DFT results

TiMoIr3Co3 (space group No. 115) by revTPSS => DOS near E_F (about ±0.2 eV) 0.594 states/eV per atom